Simulation summary

With r2SCAN+rVV10, we obtain for amorphous Si0.84Al0.16O0.61N0.87 (remark: a learned potential made the glass) a harmonic specific heat at 100 K of 0.187 J/g·K, a harmonic specific heat at 150 K of 0.342 J/g·K, a harmonic specific heat at 200 K of 0.483 J/g·K, a harmonic specific heat at 250 K of 0.606 J/g·K, a harmonic specific heat at room temperature of 0.709 J/g·K and a harmonic specific heat at 400 K of 0.864 J/g·K.
Calculations on amorphous Zr50N40Ta10 with r2SCAN meta-GGA (remark: a learned potential made the glass; some cells are partly ordered) yield a harmonic specific heat at 500 K of 0.335 J/g·K and a harmonic specific heat at 600 K of 0.342 J/g·K.
With r2SCAN+rVV10, we obtain for amorphous (HfO2)0.701(La2O3)0.299 (remark: a learned potential made the glass) a harmonic specific heat at 500 K of 0.335 J/g·K and a harmonic specific heat at 600 K of 0.344 J/g·K.
With r2SCAN+rVV10, we obtain for amorphous (ZnO)0.575(Ga2O3)0.144(In2O3)0.106(WO3)0.175 (remark: a learned potential made the glass) a harmonic specific heat at 100 K of 0.195 J/g·K, a harmonic specific heat at 150 K of 0.276 J/g·K, a harmonic specific heat at 200 K of 0.336 J/g·K, a harmonic specific heat at 250 K of 0.381 J/g·K, a harmonic specific heat at room temperature of 0.414 J/g·K and a harmonic specific heat at 400 K of 0.457 J/g·K.
With r2SCAN+rVV10, we obtain for amorphous In2O3–ZnO (51.5 mol% In2O3, 48.5 mol% ZnO) (remark: a learned potential made the glass) a harmonic specific heat at 100 K of 0.181 J/g·K, a harmonic specific heat at 150 K of 0.260 J/g·K, a harmonic specific heat at 200 K of 0.319 J/g·K, a harmonic specific heat at 250 K of 0.360 J/g·K, a harmonic specific heat at room temperature of 0.390 J/g·K and a harmonic specific heat at 400 K of 0.425 J/g·K.
With r2SCAN meta-GGA, we obtain for Co81Hf10Zr9 glass (at.%) (remark: a learned potential made the glass) a harmonic specific heat at 500 K of 0.329 J/g·K and a harmonic specific heat at 600 K of 0.332 J/g·K.
Calculations on amorphous Ti62N26Zn12 with r2SCAN meta-GGA (remark: a learned potential made the glass; some cells are partly ordered) yield a harmonic specific heat at 100 K of 0.233 J/g·K, a harmonic specific heat at 150 K of 0.344 J/g·K, a harmonic specific heat at 200 K of 0.418 J/g·K, a harmonic specific heat at 250 K of 0.467 J/g·K, a harmonic specific heat at room temperature of 0.501 J/g·K and a harmonic specific heat at 400 K of 0.541 J/g·K.
With r2SCAN+rVV10, we obtain for amorphous (La2O3)0.336(Ta2O5)0.191(SiO2)0.321(HfO2)0.153 (remark: a learned potential made the glass) a harmonic specific heat at 500 K of 0.397 J/g·K and a harmonic specific heat at 600 K of 0.412 J/g·K.